Simulation summary

At the DFT-r2SCAN level, triclinic Na<sub>3</sub>GdF<sub>7</sub> (No. 1) shows an energy above the convex hull of 74 meV per atom, a cohesive energy of 4.38 eV atom⁻¹ and a ρ of 3.87 g cm⁻³.
According to DFT-r2SCAN, KPd2F5 (Pnma) has an energy above the convex hull of 8 meV per atom.